NiRuGa<sub>2</sub> (space group Fm-3m, no. 225) | DFT (r2SCAN) | nearest neighbours (Ni–Ga) 2.55 Å | nearest neighbours (Ru–Ga) 2.55 Å
V<sub>3</sub>Cr<sub>3</sub>Ga<sub>2</sub> (space group R32, no. 155) | DFT (r2SCAN) (remark: metallic, and in good metals electrons carry most of the heat) | bulk over shear modulus 1.30 | longitudinal sound speed 5.82 km/s | transverse sound speed 3.59 km/s | mean sound speed 3.96 km/s | Debye temperature 490 K | minimum lattice thermal conductivity 1.2 W/(m K)
Zn<sub>2</sub>GeSiN<sub>4</sub> (space group I-4, no. 82) | DFT (r2SCAN) | electron density of states mass 0.27 m_e | effective density of conduction states at 300 K 3.4e+18 per cm³ | distance to the next conduction band 0.88 eV | hole mass 1.6 m_e | hole density of states mass 5.0 m_e | effective density of valence states at 300 K 2.8e+20 per cm³
Hf<sub>2</sub>PdZn (space group P4/mmm, no. 123) | DFT (r2SCAN) | states at the Fermi level 0.77 per eV per atom